DFT results

crystal & symmetry & case & functional & result \\
\hline
monoclinic HfO2 & P21/c & C on O's site, threefold O site, charge +4, C relaxed off the site, like an interstitial beside a vacancy & PBEsol & d(C–O) for the 5th closest O atom among the neighbours of C and of its initial site 2.82 Å; k_stretch(C–O) for the 5th closest O to C among those adjacent to it or to its initial site 1.3 eV/Å² \\
sapphire (aluminium oxide) & - & point defect C_Al, neutral charge state, spin S = 1/2, off-site relaxation of carbon & r²SCAN & distance r(C–O) to the 3 nearest O atoms adjacent to C or to its site before relaxation 1.41 Å; C–O stretching force constant for the 3 nearest O atoms among the neighbors of C and of its initial site 14.5 eV/Å²; interatomic distance between C and the 4th through 6th closest of the oxygen atoms adjacent to it or to its unrelaxed position 2.61 Å; longitudinal spring constant between carbon and its 4th through 6th nearest oxygen atoms among the neighbors of its relaxed and initial positions 0.1 eV/Å² \\
m-zirconium oxide & - & point defect C_Zr, charge state 0, optimized geometry with off-center C, similar to an interstitial-vacancy complex & PBEsol & d(C–O) for the 7th closest O atom among the neighbours of C and of its initial site 3.32 Å; k_stretch(C–O) for the 7th closest O to C among those adjacent to it or to its initial site -0.6 eV/Å²; d(C–O) for the 8th closest O atom among the neighbours of C and of its initial site 3.35 Å; k_stretch(C–O) for the 8th closest O to C among those adjacent to it or to its initial site -0.5 eV/Å² \\
wurtzite beryllia & P63mc, no. 186 & point defect C_Be, relaxed off-site C, interstitial–vacancy-like configuration, defect charge -4 & PBEsol & 2nd shortest C–O distance, counting neighbors of C and of its unrelaxed position 2.78 Å; longitudinal force constant between C and the 2nd nearest of the O atoms neighboring it or its starting site 3.1 eV/Å²; d(C–O) for the 3rd–4th closest O atoms among the neighbours of C and of its original site 2.93 Å; radial force constant for the 3rd to 4th shortest C–O contacts (counting O atoms neighbouring C or its unrelaxed site) 0.4 eV/Å² \\